Calculated properties

orthorhombic B4PBiSb2 (Pmm2) by TM → electronic density of states near the Fermi level (within about 0.2 eV) 0.021 states/eV per atom
triclinic C16H22O8 (P-1) by evGW@r²SCAN → calculated minimum direct energy gap 6.346 eV